{"compound": "ordered YGa₁.₅Al₀.₅", "space_group": "Cm", "method": "DFT-r2SCAN", "ε2^inter(0.5 eV)": 55, "ε2^inter(0.75 eV)": 38, "ε2^inter(1 eV)": 29, "ε2^inter(1.25 eV)": 24, "ε2^inter(1.5 eV)": 22, "ε2^inter(2 eV)": 20}